We ran r²SCAN on tetragonal ZrHf₃O₈ (No. 115) (biaxially strained by -1% in the (001) plane) and found that its volume is 10.9 A^3/atom. We ran PBEsol on tetragonal Al₃Cr₄Ta (No. 123) and found that its unit-cell edge length a is 3.056 Å, its length of lattice vector c is 11.87 Å, its D_calc is 7.037 g/cc and its average nearest-neighbour interatomic distance is 2.617 Å.